DFT results

compound; system; method; result
intermediate in the aqueous cleavage of the Si-O bond of Si(OH)3-OAs(OH)2 (a cluster model of arsenic-doped oxide) by H2PO4⁻; "3 further explicit waters, etchant at 1 mol/L, associative path; at this point: adduct"; ωB97M-V/SMD//B3LYP-D4; "Wiberg bond index of the Si–O bond to the leaving group 0.57; IAO atomic charge at the Si centre 1.84 e; IAO atomic charge on the departing O atom -0.97 e"
first transition state in the aqueous cleavage of the Si-O bond of Si(NH2)(OH)2-OSiH3 (a cluster model of silicon oxynitride) by H3PO4 with H3O⁺; "3 further explicit waters, etchant at 1 mol/L, its parts already together, associative path; at this point: Si-O forms"; ωB97M-V/SMD//B3LYP-D4; "Wiberg bond index of the Si–O bond to the leaving group 0.72; IAO atomic charge at the Si centre 1.93 e; IAO atomic charge on the departing O atom -1.00 e; Wiberg bond order of the Si–O bond being formed 0.04"
3rd TS of Si-O scission in SiO2 wet etching (etchant HF, water solvent, cluster model Si(OH)F2-OSiH3); "2 further explicit waters, etchant at 1 mol/L, associative path; at this point: Si-O breaks"; ωB97M-V/SMD//B3LYP-D4; "Wiberg bond index of the Si–O bond to the leaving group 0.23; IAO atomic charge at the Si centre 2.06 e; IAO atomic charge on the departing O atom -0.86 e"
3rd TS of Si-O scission in SiO2 wet etching (etchant H3PO4, water solvent, cluster model Si(OSiH3)2(OCH3)-OSiH3); "3 further explicit waters, etchant at 1 mol/L, associative path; at this point: Si-O breaks"; ωB97M-V/SMD//B3LYP-D4; "Wiberg bond index of the Si–O bond to the leaving group 0.25; IAO atomic charge at the Si centre 1.89 e; IAO atomic charge on the departing O atom -0.85 e"
second intermediate in the aqueous cleavage of the Si-O bond of Si(OSi(OH)3)F2-OSi(OH)3 (a cluster model of SiO2) by acid hydrolysis with H3O⁺; "3 further explicit waters, etchant at 1 mol/L, associative path; at this point: adduct"; ωB97M-V/SMD//B3LYP-D4; "Wiberg bond index of the Si–O bond to the leaving group 0.45; IAO atomic charge at the Si centre 2.02 e; IAO atomic charge on the departing O atom -0.85 e"
the intermediate in the aqueous cleavage of the Si-O bond of Si(OSiH3)(CH3)2-OSiH3 (a cluster model of a low-k organosilicate) by H3PO4 with H3O⁺; "3 further explicit waters, etchant at 1 mol/L, its parts already together, associative path; at this point: adduct"; ωB97M-V/SMD//B3LYP-D4; "Wiberg bond index of the Si–O bond to the leaving group 0.28; IAO atomic charge at the Si centre 1.65 e; IAO atomic charge on the departing O atom -0.85 e"
the first transition state in the aqueous cleavage of the Si-O bond of Si(NH2)(OH)2-OSiH3 (a cluster model of silicon oxynitride) by F⁻ with NH4⁺; "3 further explicit waters, etchant at 1 mol/L, its parts already together, associative path; at this point: Si-F forms"; ωB97M-V/SMD//B3LYP-D4; "Wiberg bond index of the Si–O bond to the leaving group 0.64; IAO atomic charge at the Si centre 1.86 e; IAO atomic charge on the departing O atom -1.03 e; Wiberg bond order of the Si–F bond being formed 0.20"
the second intermediate in the aqueous cleavage of the Si-O bond of SiF3-OSn(OH)3 (a cluster model of a silicate of Sn) by HF2⁻; "3 further explicit waters, etchant at 1 mol/L, associative path; at this point: adduct"; ωB97M-V/SMD//B3LYP-D4; "Wiberg bond index of the Si–O bond to the leaving group 0.63; IAO atomic charge at the Si centre 2.06 e; IAO atomic charge on the departing O atom -0.86 e"
the first intermediate in the aqueous cleavage of the Si-O bond of SiF3-OSiH3 (a cluster model of SiO2) by acid hydrolysis with H3O⁺; "2 further explicit waters, etchant at 1 mol/L, associative path; at this point: adduct"; ωB97M-V/SMD//B3LYP-D4; "Wiberg bond index of the Si–O bond to the leaving group 0.67; IAO atomic charge at the Si centre 2.05 e; IAO atomic charge on the departing O atom -1.00 e"
first transition state in the aqueous cleavage of the Si-O bond of Si(OH)F2-OH by HO2⁻ (keeping its O-O bond); "3 further explicit waters, etchant at 1 mol/L, associative path; at this point: Si-O forms"; ωB97M-V/SMD//B3LYP-D4; "Wiberg bond index of the Si–O bond to the leaving group 0.81; IAO atomic charge at the Si centre 2.02 e; IAO atomic charge on the departing O atom -0.94 e; Wiberg bond order of the Si–O bond being formed 0.10"
second transition state in the aqueous cleavage of the Si-O bond of Si(CH2CH2CF3)(CH3)2-OSiH3 (a cluster model of a silylated oxide or low-k film) by F⁻; "3 further explicit waters, etchant at 1 mol/L, associative path; at this point: Si-O breaks"; ωB97M-V/SMD//B3LYP-D4; "Wiberg bond index of the Si–O bond to the leaving group 0.21; IAO atomic charge at the Si centre 1.58 e; IAO atomic charge on the departing O atom -1.02 e"
the third transition state in the aqueous cleavage of the Si-O bond of Si(OH)3-OAl(OH)2(H2O) (a cluster model of a silicate of Al) by water (helped by H3PO4); "3 further explicit waters, etchant at 1 mol/L, associative path; at this point: Si-O breaks"; ωB97M-V/SMD//B3LYP-D4; "Wiberg bond index of the Si–O bond to the leaving group 0.24; IAO atomic charge at the Si centre 1.90 e; IAO atomic charge on the departing O atom -0.90 e"